Formula & Space group & Functional & Remark & Result \\
\hline
PrAlO$_{3}$(11-20) [R-3c]/RbHoO$_{2}$(10-14) [R-3m] stack & - & r2SCAN+rVV10 & - & ideal work of separation (W$_{sep}$) 0.872 J m⁻²; closest atomic contact across the interface 2.33 Å; dipole-induced potential shift at the interface 2.25 eV \\
P63/mmc K3P(10-10) on Pm-3m SrTiO3(110), fit 2 & - & r2SCAN+rVV10 with HSE06 band edges & - & E$_{v}$(film) - E$_{v}$(substrate) 2.92 eV; E$_{c}$(film) - E$_{c}$(substrate) 0.457 eV \\
Ta$_{2}$AlC(0001) [P6$_{3}$/mmc]/YNbO$_{4}$(010) [C2/c] stack & - & r2SCAN+rVV10 & this method failed a lab check: work of separation & ideal work of separation (W$_{sep}$) 1.92 J m⁻² \\
Cu$_{2}$ZnGeSe$_{4}$(103) [I-42m] deposited on K$_{3}$P(0001) [P6$_{3}$/mmc], coincidence cell 3 & - & r2SCAN+rVV10 with HSE06 band edges & - & E$_{v}$(film) - E$_{v}$(substrate) -0.559 eV; E$_{c}$(film) - E$_{c}$(substrate) -0.636 eV \\
KBr(100) [Fm-3m] deposited on CaCrO$_{4}$(110) [I4$_{1}$/amd], coincidence cell 3 & - & r2SCAN+rVV10 with HSE06 band edges & - & E$_{v}$(film) - E$_{v}$(substrate) 1.44 eV; E$_{c}$(film) - E$_{c}$(substrate) 3.39 eV \\
Sn(110) [I4$_{1}$/amd]/TiTc(100) [Pm-3m] stack, coincidence cell 3 & - & r2SCAN+rVV10 & - & ideal work of separation (W$_{sep}$) 3.27 J m⁻²; closest atomic contact across the interface 2.67 Å; Φ(film) − Φ(substrate) 0.333 eV \\
HfSi$_{2}$(021) [Cmcm]/TiSi$_{2}$(001) [Fddd] stack, coincidence cell 4 & - & r2SCAN+rVV10 & - & ideal work of separation (W$_{sep}$) 2.57 J m⁻²; closest atomic contact across the interface 2.32 Å; Φ(film) − Φ(substrate) 1.19 eV \\
Mg$_{5}$Ta$_{3}$N$_{8}$ & R-3m & DFT (r2SCAN) & - & V/N 10.4 Å³/atom \\
ZrS$_{2}$/MoS$_{2}$ heterobilayer & - & HSE06 with r2SCAN's spin-orbit shift & - & calculated E$_{g}$(bottom layer) 2.07 eV; calculated E$_{g}$(top layer) 1.98 eV \\
P63/mmc Hf2S(0001) on P42/mnm GeO2(100) & - & r2SCAN+rVV10 & - & closest atomic contact across the interface 2.05 Å; dipole-induced potential shift at the interface -1.21 eV \\
Ag(111)–Ca-terminated orthorhombic perovskite-structured CaSnO$_{3}$(010) interface & - & r2SCAN+rVV10 & this method failed a lab check: a work of adhesion's change between two substrates & separation work 0.750 J m⁻²; work of adhesion W$_{ad}$ (at most 2γ_metal) 0.751 J m⁻²; wetting angle θ 113 degrees \\
LaRu$_{2}$(111) [Fd-3m]/NbIr(110) [P4/mmm] stack & - & r2SCAN+rVV10 & - & ideal work of separation (W$_{sep}$) 3.49 J m⁻²; closest atomic contact across the interface 2.45 Å; Φ(film) − Φ(substrate) -1.70 eV \\
R-3m PtCoO2(01-12) on Pnma YF3(010) & - & r2SCAN+rVV10 with HSE06 band edges & this method failed a lab check: a barrier's change between two metals on one substrate & n-SBH 4.48 eV; p-SBH 5.83 eV \\
RhSi on top of CdTe(110) & - & DFT (r2SCAN) & - & interface energy 1.36 J m⁻² \\
BaAu$_{2}$P$_{4}$(001) [Fddd]/ZnS(100) [F-43m] stack, coincidence cell 2 & - & r2SCAN+rVV10 & - & closest atomic contact across the interface 2.21 Å \\
Bi$_{2}$Te$_{2}$Se/PtSeTe heterobilayer & - & r2SCAN+rVV10 & unreliable, as it has next to no gap & binding energy per unit area 14.5 meV/Å²; interlayer distance 3.68 Å; interface dipole (ID) 0.112 eV \\